Calculated properties

At the rev-vdW-DF2 level, HfTe3 in #59 shows a crystallographic density D_x of 7.99 g/cm³, a formation energy with respect to competing phases of -5 meV atom⁻¹ and an electronic density of states at the Fermi level N(E_F) of 0.32 per eV per atom.

At the r²SCAN+rVV10 level, KGeH3 in #11 shows a crystallographic density D_x of 2.36 g/cm³ and a cohesive energy per atom of 2.59 eV atom⁻¹.

According to rev-vdW-DF2, ThNCl in #129 has a mean atomic volume of 19.2 Å³ per atom.

According to r²SCAN+rVV10, PtIrBa2Br in #187 has a net magnetization of 0.00 μB per atom.

At the r²SCAN level, RhY2H2 in #139 shows a minimum over directions of the r2SCAN phonon-limited resistivity ρ at 300 K of 10.03 μΩ·cm, a resistivity anisotropy ρ_max/ρ_min (r2SCAN) of 1.71, a r2SCAN electron-phonon resistivity at 77 K in the Ziman approximation of 1.91 μΩ·cm, a r2SCAN phonon-limited TCR at 300 K of 0.388 % per K, an electron mean free time in the Drude model at 300 K of 22.0 fs and a ħω_p (r²SCAN) of 4.37 eV.

According to rev-vdW-DF2, PbHf2H2 in #164 has a crystallographic density D_x of 12.62 g/cm³ and an electronic density of states at the Fermi level N(E_F) of 0.388 per eV per atom.

At the r²SCAN+rVV10 level, Rb2(N3)(OCN) in Fmm2 shows a crystallographic density D_x of 2.98 g/cm³, a formation energy with respect to competing phases of 75 meV atom⁻¹ and a cohesive energy per atom of 4.60 eV atom⁻¹.

According to r²SCAN, BeSrO2 in #64 has an enthalpy of formation of -2.98 eV atom⁻¹.

At the r²SCAN+rVV10 level, VTlO3 in #57 shows a mean atomic volume of 16.1 Å³ per atom.

According to r²SCAN+rVV10, LaCs3Cl6 in #225 has a crystallographic density D_x of 2.93 g/cm³, a formation energy with respect to competing phases of 120 meV atom⁻¹ and a cohesive energy per atom of 3.91 eV atom⁻¹.

At the r²SCAN level, PdMgLi in #129 shows a mean atomic volume of 16.5 Å³ per atom.

At the PBEsol level, Mg3BaTe in #187 shows a crystallographic density D_x of 3.50 g/cm³ and an electronic density of states at the Fermi level N(E_F) of 0.31 per eV per atom.

According to r²SCAN, TaCuS2 in #194 has a mean atomic volume of 17.7 Å³ per atom.

According to r²SCAN+rVV10, NaAsS2 in #15 has a static dielectric constant of 63.6.

At the a learned potential, which relaxed it where DFT didn't level, Ba3Si in P4/nmm shows an average atomic volume at the MLIP-relaxed geometry of 44.20 Å³ per atom, a formation energy (MLIP relaxation, no DFT) of -0.207 eV atom⁻¹ and a distance to the convex hull for the structure optimised solely with a machine-learnt potential of 95 meV atom⁻¹.

According to the Bethe-Salpeter equation (on r²SCAN's bands), SnBa3Si2O9 in #15 (gap: G0W0) has a lowest singlet exciton binding energy from the Bethe–Salpeter equation of 1.229 eV, an energy of the first bright exciton relative to the lowest singlet exciton of 154 meV, an offset above S_1 of the lowest singlet exciton that is not optically dark of 0.000 meV, a total oscillator strength of the first bright excitonic transition of 0.37 per nm³, an oscillator strength f of the lowest-energy bright exciton, maximized over light polarization of 1.1 per nm³ and a singlet–triplet exchange splitting of the lowest exciton of 449.9 meV.